Compound & Space group & Theory & Enthalpy of formation [eV per atom] \\
\hline
Pd3Cu2Sn & Cmmm & r2SCAN & -0.29 \\